{"formula": "C-site O near the boundary between SiO₂ and polar-face 4H-SiC", "case": "C-terminated (0001̄) 4H-SiC/SiO₂ interface 2, site 6.2 Å from it on the 4H-SiC side, bonded to 4 Si", "xc": "HISS", "remark": "one site in one model; the same calculation in HSE06 missed its lab check", "effective correlation energy U (charge +1) [eV]": 0.39}
{"formula": "amorphous In-Ga-Zn-O (In:Ga:Zn = 2:1:2)", "case": "O atom (neighbours Ga at 1.88 Å (which has 4 O), In at 2.06 Å (4 O), In at 2.23 Å (6 O); 1.68 Å from the defect) at an O vacancy (charge +2; the missing O was bonded to 1 In, 1 Ga and 1 Zn; nearest metals Ga at 1.9 Å, Zn at 2.0 Å, In at 2.6 Å, Ga at 3.3 Å and Ga at 3.3 Å)", "xc": "r2SCAN with a full core hole", "remark": "such values missed their lab check; a learned potential made the glass; includes a lasting rearrangement of the glass", "shift of the onset of the O K-edge absorption (relative to the same atom without the defect) [eV]": 0.05, "shift of the centroid of the O K-edge absorption (relative to the same atom without the defect) [eV]": 0.06}
{"formula": "tetragonal TaAl₃", "sg": "I4/mmm, tetragonal", "case": "complex of a N interstitial defect and an Al vacancy (Nᵢ–V_{Al}), Al(4d) vacancy, DO22 structure", "xc": "LAK + defect scattering theory", "remark": "not checked against measurements; only the initial slope, as a whole at.% may add far less; spin-orbit coupling would change it", "residual resistivity in the dilute limit (averaged over directions) [μΩ cm per at.%]": 205}
{"formula": "MoHCp2 adsorbed on Si-terminated Mo5Si3(110)", "xc": "r2SCAN+rVV10//rev-vdW-DF2", "remark": "the same calculation in rev-vdW-DF2 missed its lab check", "formation energy (against Mo(s), CH4(g) and H2(g)) [eV]": 11.16}
{"formula": "TiN", "sg": "Fm-3m", "case": "P trapped at a vacancy of N", "xc": "r²SCAN", "remark": "not checked against measurements; the small cell strains the interstitial, raising its energy", "log10 of the vacancies per host atom needed to trap half of the P (100 °C)": -93.4, "log10 of the vacancies per host atom needed to trap half of the P (400 °C)": -51.4, "log10 of the vacancies per host atom needed to trap half of the P (800 °C)": -31.9}
{"formula": "lone Pb ad-atom on Rh(111)", "xc": "transition-state theory on RPBE with PBEsol's prefactor", "remark": "the same calculation in r2SCAN+rVV10 missed its lab check on barriers; only a scale, as the barrier is under 3 kT", "rate per path of hopping in the easiest direction (25 °C) [s⁻¹]": 5e+10, "rate per path of hopping in the easiest direction (100 °C) [s⁻¹]": 9e+10, "rate per path of hopping in the easiest direction (250 °C) [s⁻¹]": 1.7e+11, "rate per path of hopping in the easiest direction (400 °C) [s⁻¹]": 2.5e+11}
{"formula": "In-doped polar orthorhombic HfO₂ (Pca2₁) with In on 6.25% of cation sites and charge-compensating vacancies on 1.56% of O sites", "case": "+2% biaxially strained (001) film, disorder represented by a single Hf₃₀In₂O₆₃ SQS, concerted polarization flip, polar and spacer layers exchanging roles", "xc": "HSE06 on r2SCAN+rVV10 geometries", "calculated band gap (at the transition state) [eV]": 4.82}
{"formula": "unpassivated (110) face of rutile-structured TiO₂", "case": "ordered monolayer of the phosphonic acid C2H7O3P (R-PO(OH)2 → RPO3H* + H*, R = ethyl, H* on a surface anion)", "xc": "rev-vdW-DF2", "remark": "not checked against measurements; sensitive to the slab's thickness; a small difference, which magnifies errors; at one density or more, protons moved, so the layer isn't quite the equation's product", "reaction energy per added molecule (on going from 2.61 to 3.49 per nm², negative if favourable) [eV]": -1.8}
{"formula": "GaN", "case": "complex of P incorporated on the N sublattice and a native Ga interstitial (P_{N}–Gaᵢ), N↑ − N↓ equivalent to 0 μB at q = +3 and 1 μB at q = +2, higher-lying local minimum at q = +2", "xc": "DD-r2SCAN", "remark": "one charge is never the lowest (negative U); such values missed their lab check", "vertical emission energy if radiative (electron capture at charge +3) [eV]": 0.62, "vertical photoionization energy (electron release from charge +2) [eV]": 2.01, "vertical emission energy if radiative (hole capture at charge +2) [eV]": 1.68, "vertical photoionization energy (hole release from charge +3) [eV]": 3.07}
{"formula": "(101) surface of α-cristobalite SiO₂ with a single-silanol density of 4.9 nm⁻²", "case": "O atom (in a molecule with no bond to the surface; bonded to P; accepting 2 H bonds from O) of intact adsorbed PO(OMe)3, coverage 0.61 × 10¹⁴ cm⁻²", "xc": "PBEsol ΔSCF on r2SCAN+rVV10 geometries", "remark": "its lab check passed, but had no case like this", "core-level O 1s binding energy (from the vacuum level of the adsorbate-free surface, calibrated to one measured line) [eV]": 537.61, "core-level O 1s binding-energy shift (relative to the substrate's own line) [eV]": -0.34}
{"formula": "amorphous In-Ga-Zn-O (In:Ga:Zn = 3:2:1)", "case": "O atom (of a hydroxyl; neighbours Ga at 1.93 Å (which has 4 O), In at 2.15 Å (5 O), In at 2.52 Å (6 O); H at 0.996 Å; 1.0 Å from the defect) at an O vacancy holding two H (charge +2; as one H on metal and a hydroxyl; the missing O was bonded to 3 In and 1 Ga; nearest metals In at 2.1 Å, In at 2.2 Å, Ga at 2.4 Å, In at 2.4 Å and Ga at 3.7 Å)", "xc": "HSE06 on r2SCAN geometries", "remark": "such values missed their lab check; a learned potential made the glass", "quadrupole coupling C_Q of ¹⁷O [MHz]": -4.44, "field-gradient asymmetry η": 0.49}
{"formula": "a-InGaZnO₄ terminated by OH at an areal density of 6.9 nm⁻²", "case": "band of the W-F stretch of F bonded to W (one mode per cell) at the reacting site after the step O-WF5* + H2O → O-WF4(OH)* + HF (earlier: WF6 binds at O-H and loses F as HF), A_cell = 1.2 nm²", "xc": "rev-vdW-DF2", "remark": "such values missed their lab check in r2SCAN+rVV10; one small patch, and a learned potential made the glass; the product may have lower forms", "harmonic wavenumber [cm-1]": 580}
{"formula": "NbP", "sg": "I41md", "case": "NbAs-type structure, in tension along [001], other stresses relaxed", "xc": "r²SCAN", "true tensile stress (at 15% tensile strain) [GPa]": 24.7, "true tensile stress (at 17.5% tensile strain) [GPa]": 27.6, "true tensile stress (at 20% tensile strain) [GPa]": 30.2, "true tensile stress (at 22.5% tensile strain) [GPa]": 32.4, "true tensile stress (at 25% tensile strain) [GPa]": 34.2, "true tensile stress (at 27.5% tensile strain) [GPa]": 35.5}
{"formula": "InP", "sg": "F-43m", "case": "interstitial H at the coherent twin boundary on (111), a rotation twin, charge +1", "xc": "HSE06 on r2SCAN geometries (VASP)", "remark": "not checked against measurements; a relaxation didn't converge; uncertain by about 0.005 eV from the potential step across the fault", "segregation energy (on the lowest site in the fault, negative if bound, from the side of the polar fault on which the guest's energy is lower) [eV]": -0.008, "segregation energy (on the lowest site near the fault, negative if bound, from the side of the polar fault on which the guest's energy is lower) [eV]": -0.039}
{"formula": "Ge(111) surface with each topmost Ge atom bonded to one H atom", "case": "etch step (*Ge)GeH2F + HF(g) → *GeH + GeH2F2(g) (HF breaking the last Ge-Ge back bond), 1.25 nm² slab model", "xc": "HSE06-D3(BJ)//r2SCAN+rVV10 with a CCSD(T) cluster correction", "remark": "r2SCAN+rVV10 missed its lab check on barriers", "activation barrier (from the adsorbed state) [eV]": 2.13, "transition-state energy (relative to the separated reactants) [eV]": 1.78, "reverse barrier (from the adsorbed products) [eV]": 1.90}
{"formula": "amorphous In-Ga-Zn-O (In:Ga:Zn = 5:1:3)", "case": "in the absence of defects", "xc": "r2SCAN with semicore states", "remark": "such values missed their lab check, which had only other elements; a learned potential made the glass", "mean size of the quadrupole coupling C_Q of ¹¹⁵In (mean over 6 quenched samples) [MHz]": 213, "mean size of the quadrupole coupling C_Q of ¹¹⁵In (lowest of 6 quenched samples) [MHz]": 195, "mean size of the quadrupole coupling C_Q of ¹¹⁵In (highest of 6 quenched samples) [MHz]": 223, "scatter (1σ) of the mean size of the quadrupole coupling C_Q of ¹¹⁵In (over 6 quenched samples) [MHz]": 10}
{"formula": "4H-SiC", "sg": "P63mc", "case": "K on C's site, 4H polytype, hexagonal (h) C site, charge +1, 2 unpaired electrons, no free-carrier scattering, 1e20 defects/cm³, averaged over directions", "xc": "r2SCAN + T-matrix and Boltzmann transport", "remark": "this method missed its lab check on dopants that give free carriers; leaves out scattering by the defect's spin or reorientation", "lattice thermal conductivity at 300 K (with only the defect's mass change) [W/(m K)]": 303}
{"formula": "Mg-Zr co-doped h-BN-like AlN (8.33% Mg, 8.33% Zr of cation sites), constrained to be planar", "case": "εxx = εyy = 0% referred to the wurtzite phase's (0001) plane, one SQS realization, Al₄₀Mg₄Zr₄N₄₈", "xc": "PBEsol", "remark": "not checked against measurements", "energy relative to the wurtzite film [meV per formula unit]": 287.4}
{"formula": "Si(100)-(2×1), with one H on each dimer atom", "case": "band of the Si-H stretch of SiH bonded to three Si (one mode per cell) at the reacting site before the step Si-H* + SiPh(OMe)3 → Si-SiPh(OMe)2* + MeOH, 1.2 nm² cell", "xc": "r2SCAN+rVV10", "harmonic wavenumber [cm-1]": 2156, "anharmonic wavenumber (Morse estimate) [cm-1]": 2075, "harmonic wavenumber with D in place of H [cm-1]": 1551}
{"formula": "the product complex of the gas-phase ligand exchange HfF4 + In(CH3)3 → Hf(CH3)F3 + In(CH3)2F", "case": "singlet", "xc": "PBE0-D3(BJ)//ωB97X-D3(BJ)", "remark": "not checked against measurements", "enthalpy at 298 K relative to the separated reactants [kJ/mol]": -65.7}
{"formula": "O vacancy near the interface between amorphous HfO₂ and monolayer WS₂, HfO₂ on top", "case": "d = 4.3 Å from interface 2 into a-HfO₂, local coordination 4 × Hf", "xc": "TASK", "remark": "one site in one model; one charge is only metastable; includes a wider rearrangement of the stack; not converged with the cell's size; a lower structure may be missing; the same calculation in HSE06 missed its lab check", "transition level above valence band of monolayer WS2 (+2/+1) [eV]": 3.44, "transition level above valence band of monolayer WS2 (+2/0) [eV]": 3.05}
{"formula": "hydroxylated monoclinic HfO2(-111), with 2.3 terminal OH and 2.3 bridging OH per nm²", "case": "band of the rock of CH3 bonded to C (mixed with the twist of CH2 bonded to C and S; rock of CH2 bonded to C and S; one mode per cell) at the reacting site after the step OH* + EtSH → SEt* + H2O, 1.3 nm² cell", "xc": "r2SCAN+rVV10", "remark": "the product may have lower forms", "share of the named motion in the band [%]": 40}
{"formula": "hydroxylated monoclinic ZrO2(001), with 7.5 bridging OH per nm²", "case": "etch step *Zr + *OH + HF(g) + H2O(g) → *Zr-F + H2O(g) + H2O(g) (HF turning OH into H2O, with H2O as the proton's relay), 1.07 nm² cell", "xc": "r2SCAN+rVV10", "remark": "charges from the smooth valence density", "Bader charge of the reacting F atom at the transition state [e]": -0.78}
{"formula": "amorphous In-Zn oxide (In:Zn = 1:1)", "case": "O atom (bonded to 2 In and 2 Zn; 3.16 Å from the defect) at an O vacancy (charge +2; the missing O was bonded to 4 In; nearest metals In at 1.7 Å, In at 2.5 Å, In at 2.7 Å, In at 2.7 Å and Zn at 3.5 Å)", "xc": "LAK on r2SCAN geometries", "remark": "such values missed their lab check; a learned potential made the glass; the structure isn't a minimum in HSE06", "quadrupole coupling C_Q of ¹⁷O [MHz]": 2.72}
{"formula": "reaction Mo((CH3)3CN)2(N(CH3)2)2* → Mo((CH3)3CN)(N(CH3)2)2* + (CH3)3CN* on Si-terminated tetragonal MoSi2(112) precovered with 4.8 H per nm²", "case": "lateral cell area: 1.65 nm²", "xc": "rev-vdW-DF2", "remark": "this method missed its lab check on clean surfaces' barriers; the clean surface was searched harder than the layer; the clean surface's value is doubtful", "energy of the transition state less that on the clean surface, both relative to the gas [eV]": 0.13}
{"formula": "gaseous Si(NEt2)2", "case": "name: bis(diethylamido)silicon", "xc": "binary-encounter-Bethe (BEB) theory on G0W0 levels//ωB97X-D3(BJ)", "remark": "not checked against measurements", "electron-impact ionization rate coefficient (Maxwellian electrons, kT = 2 eV) [m³/s]": 1.2e-15, "electron-impact ionization rate coefficient (Maxwellian electrons, kT = 3 eV) [m³/s]": 8.2e-15, "electron-impact ionization rate coefficient (Maxwellian electrons, kT = 5 eV) [m³/s]": 4.8e-14, "electron-impact ionization rate coefficient (Maxwellian electrons, kT = 10 eV) [m³/s]": 2.3e-13}
{"formula": "amorphous In-Ga-Zn-O (In:Ga:Zn = 2:1:3)", "case": "In atom (with a share of the trapped electrons; neighbours O at 2.10, 2.17 and 2.28 Å; nearest metal Ga at 2.66 Å; 1.72 Å from the defect) at an O vacancy with one H 3.6 Å away (charge -1; as H on metal; the missing O was bonded to 1 In, 2 Ga and 1 Zn; the metals nearest to the vacant site are Ga at 1.3 Å, In at 1.7 Å, Zn at 2.7 Å, Ga at 3.1 Å and Zn at 3.3 Å)", "xc": "r²SCAN", "remark": "not checked against measurements; a learned potential made the glass; metals trap two of the electrons, and in HSE06 such forms are almost never as stable as charge +1; without the cell's charged background, about 0.2 eV higher per unit of positive charge; with the core hole its sign may differ", "initial-state In 1s binding-energy shift (relative to its element's mean in the defect-free film) [eV]": 0.33, "initial-state In 1s binding-energy shift (relative to the same atom without the defect) [eV]": -0.07}
{"formula": "amorphous In-Ga oxide (In:Ga = 3:1)", "case": "O atom (bonded to 3 In and 1 Ga; 2.88 Å from the defect) at an O vacancy holding two H (charge +2; as one H on metal and a hydroxyl; the missing O was bonded to 2 In and 2 Ga; nearest metals Ga at 1.8 Å, In at 2.4 Å, Ga at 2.4 Å, In at 2.4 Å and Ga at 3.4 Å)", "xc": "r²SCAN", "remark": "not checked against measurements; a learned potential made the glass; without the cell's charged background, about 0.2 eV higher per unit of positive charge; with the core hole its sign may differ", "initial-state O 1s binding-energy shift (relative to its element's mean in the defect-free film) [eV]": 0.31, "initial-state O 1s binding-energy shift (relative to the same atom without the defect) [eV]": -0.10}
{"formula": "CH₂C(CH)CH₂ adsorbed on the Hf/N-terminated HfN(100) surface", "xc": "rev-vdW-DF2", "shortest bond from adsorbate C to surface Hf [Å]": 2.36, "longest C-H bond length within the adsorbate [Å]": 1.11, "longest C-C bond length within the adsorbate [Å]": 1.50}
{"formula": "otherwise bare AlSb(110)", "case": "reaction CH3* + H* → CH4(g) (recombinative desorption) at two top atoms that face each other across a trough (Al-CH3 and Sb-H), lateral cell area of 1.61 nm²", "xc": "HSE06-D3(BJ)//r2SCAN+rVV10", "remark": "r2SCAN+rVV10 missed its lab check on barriers", "activation barrier [eV]": 1.09, "reverse barrier (from the adsorbed products) [eV]": 1.79}
{"formula": "ZnO", "case": "Pt incorporated on the Zn sublattice (Pt_{Zn}), N↑ − N↓ equivalent to 0 μB at q = 0 and 1 μB at q = -1, higher-lying local minimum at q = 0", "xc": "r²SCAN", "remark": "one charge would lose its carrier to a band; such barriers missed their lab check, and real ones can be far lower", "classical capture barrier from the configuration-coordinate curves (electron capture at charge 0) [eV]": 0.18, "classical capture barrier from the configuration-coordinate curves (hole capture at charge -1) [eV]": 0.23}
{"formula": "the aqueous cleavage of the Hf-O bond of Hf(OH)3-OHf(OH)3 (a cluster model of HfO2) by H3PO4", "case": "no further explicit waters, etchant at 1 mol/L, a path on which the metal first binds the new group", "xc": "PBE0-D3(BJ)/SMD//B3LYP-D4", "remark": "this method missed its lab check; the metal has fewer neighbors than in many solids, so may react far more easily than its film; the metal may hold too few waters; ωB97M-V's barriers on metals are below measured ones; forms with a further bridge, which can be much lower, were left out", "Gibbs energy barrier at 25 °C (largest rise from the reactants or any minimum reached first, even off the path) [kJ/mol]": 60.2, "log10 of the Eyring rate per bond in s⁻¹ (25 °C, 1 mol/L of etchant)": 2.3}